crystal	system	functional	remark	activation barrier from the separately adsorbed reactants [eV]
the reaction cyclo[CCH2CH2CHCH(O)CH2CH2CH]* + O* → cyclo[CCCH2CH2CH(O)CHCH2CH2]* + OH* on Ir(211)	-	RPBE//rev-vdW-DF2	-	1.90
reaction Ru(CH2CHCHCH2)(PhEt)* + O* → Ru(CH2CHCHCH2)* + cyclo[C(CH2CH3)CH(O)CHCHCHCH]* on Ru(10-15)	PhEt: ethylbenzene	r2SCAN+rVV10//rev-vdW-DF2	the same calculation in rev-vdW-DF2 missed its lab check; the path may rise further; a much lower path may exist; only an estimate, as no saddle converged	3.18
CHCHCHCHCH* + O* -> CHCHCCHCH* + OH* on Mo (110)	-	r2SCAN+rVV10//rev-vdW-DF2	the same calculation in rev-vdW-DF2 missed its lab check	1.42
RhCl(CO)$_{2}$* + O* → RhCl(CO)* + CO$_{2}$* on Rh(111) (6.0 O/nm² precoverage)	1.01 nm² cell	RPBE//rev-vdW-DF2	the layer rearranges into a higher form than its reference, and a lower one may exist; the barrier may be too low, as DFT didn't follow the whole path	1.50
Langmuir–Hinshelwood step WF$_{5}$* + AlH$_{3}$F* → WHF$_{5}$* + AlH$_{2}$F* on W(110)	-	r2SCAN+rVV10//rev-vdW-DF2	the same calculation in rev-vdW-DF2 missed its lab check; only an estimate, as no saddle converged; further bonds break past the saddle	1.01
reaction Ta((CH3)3CN)(N(CH3)2)(NH2)* + H* → Ta((CH3)3CN)(NH2)* + HN(CH3)2* on N-terminated ε-TaN(10-11)	-	RPBE//rev-vdW-DF2	the saddle is only one stage's, and another may be higher; a much lower path may exist; DFT didn't follow the whole path	2.14